rev-vdW-DF2 run on hexagonal ordered W0.5Mo0.5STe (#187), neutral sulfur vacancy, 24-atom host supercell, chemical potentials taken from the elemental phases finished: energy of formation = 3.58 eV